Within Boltzmann equation in PET-MAD (on a structure that the potential relaxed and DFT didn't), baddeleyite (ZrO2) (temperature: 600) is found to have a phonon mean free path at which the normalized cumulative κ_L reaches 0.5 (BTE with an MLFF, T = 600 K) of 7.4 nm.